Calculations on the reaction GeCl4 → GeCl3* + Cl* on Si0.5Ge0.5(100)-(2×1), with one H on each dimer atom (1.22 nm² cell) with HSE06-D3(BJ)//r2SCAN+rVV10 (remark: r2SCAN+rVV10 missed its lab check on barriers; one random arrangement of the alloy; other bonds change too) yield an activation barrier from the adsorbed state of 1.61 eV and a transition-state energy relative to the separated reactants of 1.09 eV.
Calculations on the reaction Hf(OiPr)4 → C12H27HfO4* + H* (by C-H scission; Hf(OiPr)4 = tetraisopropoxohafnium) at a full inhibitor layer of aniline (bound by aniline → C6H6N* + ½ H2; 2.7 per nm²) on pristine W(110) (1.48 nm² cell, gas at 10 Pa) with transition-state theory on optB88-vdW//r2SCAN+rVV10 (remark: not checked against measurements; assumes that the H is carried off; with estimated vibrations) yield a log10 of the site-normalised net rate (s⁻¹) at 150 °C, parallel reactions not considered of -6.2, a log10 of the site-normalised net rate (s⁻¹) at 250 °C, parallel reactions not considered of -4.5 and a log10 of the site-normalised net rate (s⁻¹) at 350 °C, parallel reactions not considered of -4.8.
Calculations on the reaction Ru(cymene)(chd) → Ru(cymene)* + chd* (Ru(cymene)(chd) = (1,3-cyclohexadiene)(p-cymene)ruthenium) at a full inhibitor layer of aniline (bound by aniline → C6H6N* + ½ H2; 4.5 per nm²), less one molecule per cell, on bare TiN(100) (1.78 nm² cell) with r2SCAN+rVV10 (remark: not checked against measurements; a structure isn't fully relaxed; from a constrained structure, not a true saddle; its electronic state is in doubt; the inhibitors move aside, over an unknown barrier) yield an activation barrier from the adsorbed state of 5.65 eV.
Calculations on the reaction [C7H5O2]* + MoO2Cl2 → Cl* + [C7H5O2]MoO2Cl at a full inhibitor layer of benzoic acid (bound by PhCOOH + OH* → C7H5O2* + H2O; 3.4 per nm²) on amorphous SiO2 with 4.1 OH per nm² (1.45 nm² cell) with HSE06-D3(BJ)//r2SCAN+rVV10 (remark: not checked against measurements; one patch of a glass that a learned potential made; the by-product is still bonded; the slab has a lower form) yield a relative energy of the intermediate still holding the byproduct (separated reactants = 0) of 0.57 eV.
With rev-vdW-DF2//r2SCAN+rVV10, we obtain for the reaction MoOF3* + H2 → MoHOF2* + HF on wurtzite CoO(0001) with 5.7 bridging OH per nm² (a model of cobalt's native oxide), carrying the product of MoOF4 → MoOF3* + F* (1.40 nm² cell) (remark: not checked against measurements; a lower path may exist; a spin crossing wasn't calculated; the precursor's own reaction is doubtful; the products lie above the transition state; the saddle covers only part of the step; this method nearly closes the oxide's gap) an activation barrier from the adsorbed state of 1.06 eV and a transition-state energy relative to the separated reactants of 0.97 eV.
Calculations on the reaction C4H9S* → C4H8 + S* + H* at a full inhibitor layer of butanethiol (bound by BuSH → C4H9S* + H*; 0.8 per nm²) on bare amorphous HfO2 (1.19 nm² cell) with optB88-vdW//r2SCAN+rVV10 (remark: r2SCAN+rVV10 missed its lab check on layers' densities and losses; one patch of a glass that a learned potential made) yield an activation energy of 2.31 eV, an E_rxn, adsorbed final state of 0.75 eV, an energy change of reaction, with the gaseous product released from the surface of 1.36 eV and a by-product desorption energy of 0.62 eV.
With transition-state theory on r2SCAN+rVV10, we obtain for bis(cyclopentadienyl)dihydridomolybdenum adsorbed on a full inhibitor layer of acetic acid (bound by AcOH + NH2* → C2H3O2* + NH3; 4.3 per nm²) on amorphous Si3N4 with surface densities of 4.3 NH2 and 4.3 NH per nm² (1.16 nm² cell, gas at 10 Pa) (remark: not checked against measurements; one patch of a glass that a learned potential made; the slab has a lower form; with estimated vibrations) a log10(equilibrium coverage) of the molecularly adsorbed species at 250 °C, as a fraction of sites and with reactions neglected of -5.9.
With ωB97M-V//r2SCAN+rVV10, we obtain for the reaction O-H* + MoO2Cl2 → O-MoO2Cl* + HCl at a full inhibitor layer of pinacolborane (bound by HBpin + H* → BC6H12O2* + H2; 2.7 per nm²), less one molecule per cell, on amorphous Al2O3 with 7.2 OH per 100 Å² of surface (1.11 nm² cell) (remark: not checked against measurements; one patch of a glass that a learned potential made; other bonds change too; the slab has a lower form) a ΔE_rxn (separated reactants → adsorbed products) of -1.55 eV and an overall energy change of reaction from isolated reactants to isolated products of -0.82 eV.
With transition-state theory on rev-vdW-DF2//r2SCAN+rVV10, we obtain for the reaction C3H7Si* → C3H7* + Si* at a full inhibitor layer of trichloro(propyl)silane (bound by Si(nPr)Cl3 → SiC3H7* + 3 Cl*; 2.0 per nm²) on bare Mo(110) (1.54 nm² cell) (remark: r2SCAN+rVV10 missed its lab check on layers' densities and losses; other bonds change too; the product can fall back, so it assumes a further step that takes 1 s; the products may lie far above their lowest places; with estimated vibrations) a log10 of the site-normalised net rate (s⁻¹) at 150 °C, parallel reactions not considered of -14.6, a log10 of the site-normalised net rate (s⁻¹) at 250 °C, parallel reactions not considered of -11.8, a log10 of the site-normalised net rate (s⁻¹) at 350 °C, parallel reactions not considered of -10.0 and a log10 of the site-normalised net rate (s⁻¹) at 450 °C, parallel reactions not considered of -8.6.
Calculations on the reaction B2H6 → B2H5* + H* (with further changes of bonds) on Ge(100) (2×1) reconstructed surface with every dimer atom capped by one H (1.28 nm² cell) with optB88-vdW//r2SCAN+rVV10 (remark: r2SCAN+rVV10 missed its lab check on barriers; a lower path may exist) yield an activation barrier from the adsorbed state of 2.64 eV and a transition-state energy relative to the separated reactants of 2.36 eV.
With transition-state theory on r2SCAN+rVV10, we obtain for the reaction MoOCl3* + H2 → MoHOCl2* + HCl on amorphous MoO3 with 4.1 OH per nm² (a model of molybdenum's native oxide), carrying the product of MoOCl4 → MoOCl3* + Cl* (1.46 nm² cell, gas at 10 Pa) (remark: not checked against measurements; a higher saddle may lie on the way; a lower path may exist; one patch of a glass that a learned potential made; the precursor's own reaction is doubtful) an Arrhenius activation energy at 250 °C, relative to the adsorbed state of 1.31 eV, a lg(A/s⁻¹) for the forward reaction of the adsorbed reactant, T = 250 °C of 8.7, a log10 of the first-order rate constant for reaction of the adsorbed species, in s⁻¹, at 250 °C of -3.9, a log10 of the rate constant of the reverse reaction in s⁻¹ at 250 °C of 9.4 and a log10 of the reactive sticking coefficient at 250 °C of -15.8.
With r2SCAN+rVV10, we obtain for the reaction N-H* + MoF6 → N-MoF5* + HF on θ-TaN(0001) slab with a complete layer of NH sitting where the next N atoms would be (0.89 nm² cell) (remark: not checked against measurements; its electronic state is in doubt) a ΔE_rxn (separated reactants → adsorbed products) of -1.35 eV, an overall energy change of reaction from isolated reactants to isolated products of -1.12 eV and a by-product desorption energy of 0.24 eV.